| formula | space group | case | functional | result |
|---|---|---|---|---|
| Ti2SnO6 | P-31m | gap: HSE06, wavelength: 589, thickness: 500 | r²SCAN with independent particles and HSE06's gap | spread of the absorption onset energy E_onset between polarisations 0.03 eV; linear absorption coefficient at a wavelength of 589 nm 0.00 per μm; theoretical maximum solar cell efficiency for a film 500 nm thick 0.0 %; high-frequency dielectric constant ε∞ in the independent-particle approximation 5.14; Vd 20.0 |
| NiV2O4(SeO3)2 | P-1 | gap: own, wavelength: 496, thickness: 200 | r²SCAN+U with independent particles and r²SCAN+U's gap | spread of the absorption onset energy E_onset between polarisations 0.15 eV; linear absorption coefficient at a wavelength of 496 nm 1.42 per μm; theoretical maximum solar cell efficiency for a film 200 nm thick 11.2 %; high-frequency dielectric constant ε∞ in the independent-particle approximation 5.71 |
| Mg2Hg2TeSe3 | C2 | gap: HSE06, wavelength: 1064, thickness: 500 | r²SCAN with independent particles and HSE06's gap | spread of the absorption onset energy E_onset between polarisations 0.10 eV; linear absorption coefficient at a wavelength of 1064 nm 0.00 per μm; theoretical maximum solar cell efficiency for a film 500 nm thick 27.5 %; high-frequency dielectric constant ε∞ in the independent-particle approximation 6.59 |
| trigonal BaCd2P2 | P-3m1, trigonal | - | r²SCAN with independent particles and HSE06's gap | spread of the absorption onset energy E_onset between polarisations 0.11 eV; high-frequency dielectric constant ε∞ in the independent-particle approximation 9.85 |
| tetragonal Ga2SiTe | I-42d, tetragonal | gap: HSE06, wavelength: 2000, thickness: 500 | r²SCAN with independent particles and HSE06's gap | spread of the absorption onset energy E_onset between polarisations 0.10 eV; linear absorption coefficient at a wavelength of 2000 nm 0.00 per μm; theoretical maximum solar cell efficiency for a film 500 nm thick 21.9 %; high-frequency dielectric constant ε∞ in the independent-particle approximation 11.51 |
| orthorhombic Dy2VO5 | Pnma, orthorhombic | gap: own, wavelength: 589, thickness: 50 | r²SCAN+U with independent particles and r²SCAN+U's gap | spread of the absorption onset energy E_onset between polarisations 0.02 eV; linear absorption coefficient at a wavelength of 589 nm 0.00 per μm; theoretical maximum solar cell efficiency for a film 50 nm thick 2.2 %; high-frequency dielectric constant ε∞ in the independent-particle approximation 4.46 |
| hexagonal La5Si3O13 | P6_3/m, hexagonal | gap: own, wavelength: 589, thickness: 500 | r²SCAN with independent particles and r²SCAN0's gap | spread of the absorption onset energy E_onset between polarisations 0.00 eV; linear absorption coefficient at a wavelength of 589 nm 25.59 per μm; theoretical maximum solar cell efficiency for a film 500 nm thick 17.5 %; high-frequency dielectric constant ε∞ in the independent-particle approximation 4.21 |
| Ga2SbP | P-4m2 | gap: HSE06, wavelength: 589, thickness: 500 | r²SCAN with independent particles and HSE06's gap | spread of the absorption onset energy E_onset between polarisations 0.21 eV; linear absorption coefficient at a wavelength of 589 nm 7.94 per μm; theoretical maximum solar cell efficiency for a film 500 nm thick 25.3 %; high-frequency dielectric constant ε∞ in the independent-particle approximation 11.31 |